Formula  Space group  Theory  Remark  Mixing enthalpy with respect to Cm Sn2Bi2Te5 and Cm Sn2Bi2S5 [meV atom⁻¹]
Bi2 S3 Sn2 Te2  Cm  PBEsol  doubtful: the cell and its end members may not have kept one structure  38.03